Computed values

| crystal | symmetry | system | functional | result | experiment |
|---|---|---|---|---|---|
| La2BiO2 | Cmme | - | HSE06 with spin-orbit coupling | decrease in the HSE06 bandgap on including SOC 0.00 eV | - |
| SiC | R3̄m, No. 166 | - | hybrid DFT (HSE06) | computed band gap 1.77 eV | SiC (α (wurtzite), P63mc): band gap = 3.3 eV (indirect) |
| Sc₃NiPd₂ | P4/mmm, No. 123 | - | DFT (r2SCAN) | calculated density 6.57 g/cm3; formation energy with respect to competing phases 4 meV/atom; cohesive energy per atom 4.91 eV/atom; N(E_F) 0.59 per eV per atom | - |
| Ni₃In₂Sb(0001) | P3̄m1, No. 164 | - | the study of adsorption in HSE06+D4 (starting from r²SCAN's structures) | ΔE_ads of H (HSE06-D4) -0.65 eV; ΔE_ads of S (HSE06-D4) -1.43 eV; hydrogen adsorption energy minus sulfur adsorption energy using HSE06 with the D4 dispersion correction 0.77 eV | - |
| CoZr2SnTe2 | P-4m2 | - | DFT (r2SCAN) | magnetic moment 0.00 μ_B/atom | - |
| wurtzite GaAs | P6₃mc, No. 186 | element: H | DFT (r2SCAN) | avg. E_bind per interstitial H atom -0.41 eV; volumetric swelling on hydrogen uptake 114.8 %; hydrogen uptake in atoms per formula unit 3 | - |
| Ta₄CN₃ | P6₃/mmc, No. 194 | compare: mixture | RPBE | GGA-RPBE atomic volume 11.14 Å3/atom; RPBE enthalpy of formation ΔH_f at 0 K -0.829 eV/atom | - |
| Zr₄O₄Se₃S | R3, No. 146 | - | DFT (r2SCAN) | formation energy per atom -2.67 eV/atom | - |
| CsVF₃ | P6₃/mmc, No. 194 | - | r²SCAN+U | calculated density 4.35 g/cm3; formation energy with respect to competing phases 33 meV/atom | - |
| Rb₂Nb₅O₈ | P4/mmm, No. 123 | - | DFT (r2SCAN) | modulus of rigidity 83 GPa; Young's modulus 200 GPa | - |
| Si16S31 | P1 | - | hybrid DFT (HSE06) | computed direct band gap 3.21 eV | - |
| YAl2Si2 | P-3m1 | (01-13) surface | DFT (r2SCAN) | work function φ 4.19 eV | - |
| AgAuAl₂O₄(101̄7) | R3̄m, No. 166 | - | DFT (r2SCAN) | surface energy σ 1.17 J m-2 | - |
| ZrWMn(1 2 1) | Imma, No. 74 | - | DFT (r2SCAN) | work function φ 3.88 eV | - |
| Pt₅Cu₂Si(0 3 1) | Pbam, No. 55 | - | DFT (r2SCAN) | surface energy σ 1.72 J m-2 | - |
| Zr₂IrAu₃(0 1 1) | Amm2, No. 38 | - | DFT (r2SCAN) | surface energy σ 1.67 J m-2 | - |